Simulation summary

When the reaction O-H* + HfCp(NMe2)3 → O-Hf(NMe2)3* + CpH (HfCp(NMe2)3 = (cyclopentadienyl)tris(dimethylamido)hafnium) on a-HfO₂ with a surface OH coverage of 6.7 per nm² (1.19 nm² periodic slab model) is calculated with ωB97M-V//r²SCAN+rVV10 (remark: not checked against measurements; one patch of a glass that a learned potential made), the reaction energy from the separated reactants to the separated products, with the surface annealed is -0.68 eV. We ran optB88-vdW//rev-vdW-DF2 on dissociation of adsorbed SiClF₃ into SiF₃* and Cl* on Si-terminated t-WSi₂(112) (tetragonal) (remark: not checked against measurements) and found that its reaction energy at infinite separation of the adsorbed species is -1.27 eV. When the reaction Mo(CH3C(CH2)(CH3)N)* → Mo* + CH3C(CH2)(CH3)N* on Mo/Si-terminated tetragonal MoSi2(110) is calculated with optB88-vdW//rev-vdW-DF2 (remark: this method puts whole depositions too far uphill), the reaction energy at infinite separation of the adsorbed species is 0.08 eV. We ran rev-vdW-DF2//r²SCAN+rVV10 on the reaction Si(nBu)(OH)3 → C4H11O3Si* + H* (by O-H scission, with the H going to the surface's N; Si(nBu)(OH)3 = butyltrihydroxysilane) on bare TiN(100) slab (1.16 nm² periodic slab model) (remark: not checked against measurements) and found that its ΔE_rxn (separated reactants → adsorbed products) is -1.69 eV. We ran r²SCAN+rVV10 on the reaction [C11H19O2]* + HfCl4 → Cl* + [C11H19O2]HfCl3* at a full inhibitor layer of 2,2,6,6-tetramethyl-3,5-heptanedione (enol) (bound by Hthd → C11H19O2* + ½ H2; 1.3 per nm²) on bare W(110) (1.48 nm² cell) (remark: not checked against measurements) and found that its ΔE_rxn (separated reactants → adsorbed products) is 0.11 eV. When the dissociation of SiCl₂OC(CH₃)(CHC(CH₃)(O))* into SiClOC(CH₃)(CHC(CH₃)(O))* and Cl* on Si-terminated PtSi(011) (lattice parameters b < a < c) is calculated with optB88-vdW//rev-vdW-DF2 (remark: not checked against measurements), the reaction energy at infinite separation of the adsorbed species is -0.27 eV. When cyclo[CH₂CH₂CH₂CH₂CH₂CH₂CH₂CH](ads) → cyclo[CH₂CH₂CH₂CH₂CH₂CH₂CHCH](ads) + H(ads) on the Al-terminated (001) surface of θ-CuAl₂ is calculated with rev-vdW-DF2 (remark: not checked against measurements), the reaction energy at infinite separation of the adsorbed species is 0.20 eV. We ran r²SCAN+rVV10//rev-vdW-DF2 on the reaction Rh(EtCp)(cod)* → Rh(cyclo[CH2CH2CHCHCH2CHCHCH])(EtCp)* + H* on Rh(211) (cod: 1,5-cyclooctadiene) (remark: this method puts whole depositions too far uphill; the slab's lower magnetic state isn't used) and found that its reaction energy at infinite separation of the adsorbed species is -1.14 eV. When the reaction F* + H* → HF(g) (recombinative desorption) at the two atoms of one dimer (Si-F and Ge-H) on otherwise clean Si(001)-2×1 (computational cell spanning 2.36 nm^2) is calculated with HSE06-D3(BJ)//r²SCAN+rVV10 (remark: not checked against measurements), the energy of reaction including desorption of the gaseous product is 2.46 eV, the reaction energy (to the adsorbed products, before desorption) is 2.23 eV and the desorption energy E_des of the gaseous product is 0.23 eV. When the etch step COF2(g) → COF (on 1 Al and 1 N) + F (on 1 Al) (COF2 breaking its C-F bond) on bare AlN(10-10) slab (lateral cell size: 0.93 nm²) is calculated with r²SCAN+rVV10 (remark: not checked against measurements), the reaction energy from separated reactants to product is -5.23 eV. When the reaction CO* → C* + O* on Si-terminated IrSi(011) (axes b < a < c) is calculated with r²SCAN+rVV10//rev-vdW-DF2 (remark: not checked against measurements), the reaction energy at infinite separation of the adsorbed species is 1.65 eV. We ran optB88-vdW//rev-vdW-DF2 on SiHF(ads) → SiH(ads) + F(ads) on Si-terminated C54-phase TiSi₂(111) (remark: not checked against measurements) and found that its reaction energy at infinite separation of the adsorbed species is 0.34 eV.